First-principles data

Compound & Space group & Method & Remark & Formation energy [eV/atom] & measured \\
\hline
Pt$_3$Al$_2$ & P6$_3$/mmc & DFT-r2SCAN & - & -0.93 & - \\
ordered NbW$_{1.5}$Mo$_{0.5}$C$_3$ & Pmm2 & DFT-HSE06 & - & -0.19 & - \\
SnPtO$_4$ & C2/m & r2SCAN+rVV10 & doubtful: it includes the strain energy of another functional's geometry & -1.19 & - \\
BaSrScTiO$_6$ & F$\bar{4}$3m & MACE-MPA-0 (machine-learned potential) & - & -3.11 & - \\
RuRh$_2$NiAl$_4$ & P4mm & DFT-HSE06 & doubtful: it includes the strain energy of another functional's geometry & -1.11 & - \\
CoPd$_2$Ni$_5$ & Immm & BEEF-vdW & doubtful: it includes the strain energy of another functional's geometry & 0.08 & - \\
Bi$_2$Te$_3$ (bismuth telluride) & Pnma & rVV10 & - & -0.17 & Bi2Te3 (R-3m): formation enthalpy = -78.24 kJ/mol (298 K) \\
Sc$_2$Hf$_2$N$_3$ & C2/m & DFT-r2SCAN & - & -1.81 & - \\